First-principles data

[HSE06] Si vacancy with added 4 H near the interface of SiO2 on the polar faces of 4H-SiC, d = 3.2 Å into 4H-SiC, interface 1: SiO₂/Si-face 4H-SiC(0001) (remark: one site in one model; the defect moves or rebonds away from this site; not checked against measurements): binding energy (positive if bound) relative to 4 free H atoms (charge 0 before and after) = 16.24 eV, binding energy (positive if bound) relative to 4 free H atoms (Fermi level at the VBM of 4H-SiC) = 12.79 eV, binding energy (positive if bound) relative to 4 free H atoms (Fermi level at mid-gap of 4H-SiC) = 15.51 eV